Within r2SCAN+D3(BJ)-ATM, sulfur on the nitrogen site (site 1 of 4) in GeSiN2O (Pc) (1 of 16 replaced) is found to have a net spin magnetic moment per cell of 1 μB and a largest on-site spin moment of 0.182 μB.

Palladium on the silicon site (site 1 of 2) in keatite (SiO2) (P4_32_12) (1 of 12 replaced) was studied in DFT (LDA), where its net spin magnetic moment per cell equals 2 μB and its largest on-site spin moment equals 0.804 μB.

Sodium on the calcium site (4-fold site) in Ca3SnF2 (Cmcm) (1 of 12 replaced) was studied in GAM (remark: doubtful: the moment doesn't fit the electron count, so bands are partly filled on this k-mesh), where its net spin magnetic moment per cell equals 0.830 μB and its largest on-site spin moment equals 0.068 μB.

Gallium on the zinc site in ZnAl2Te4 (P-42m) (1 of 4 replaced) was studied in MS1, where its net spin magnetic moment per cell equals 0.926 μB and its largest on-site spin moment equals 0.204 μB.

Silicon on the oxygen site in AgNCO (Cmcm) (8.33% Si substitution) was studied in r2SCAN+rVV10, where its net spin magnetic moment per cell equals 2 μB and its largest on-site spin moment equals 0.168 μB.

Within SCAN, gallium on the lead site (site 1 of 2) in Pb2HfSnO6 (R3) (1 of 6 replaced) is found to have a net spin magnetic moment per cell of 1 μB and a largest on-site spin moment of 0.417 μB.

Br substituting for F (site 1 of 5) in NaHf2VF11 (C2/m) (1 in 22) was studied in r2SCAN+D3(BJ), where its net spin magnetic moment per cell equals 6 μB and its largest on-site spin moment equals 2.429 μB.

Within DFT-r2SCAN, Mn substituting for Sn in Sn6SiO8 (F-43m) (8.33% Mn) is found to have a net spin magnetic moment per cell of 5 μB and a largest on-site spin moment of 4.133 μB.

Potassium on the yttrium site in fergusonite YNbO4 (1 of 4 replaced) was studied in r2SCAN+rVV10, where its net spin magnetic moment per cell equals 2 μB and its largest on-site spin moment equals 0.492 μB.

Tantalum on the zirconium site in SrLa2ZrO6 (R3) (1 of 4 replaced) was studied in MS1, where its net spin magnetic moment per cell equals 0.999 μB and its largest on-site spin moment equals 0.489 μB.

Manganese on the iron site in AgFeF4 (Cmcm) (1 of 6 replaced) was studied in DFT-PBEsol (remark: not the ground state), where its net spin magnetic moment per cell equals 27 μB and its largest on-site spin moment equals 3.947 μB.

Cl substituting for O (4-fold site) in KCrS2O8 (P-3) (1 in 24) was studied in DFT-PBEsol, where its net spin magnetic moment per cell equals 10 μB and its largest on-site spin moment equals 2.536 μB.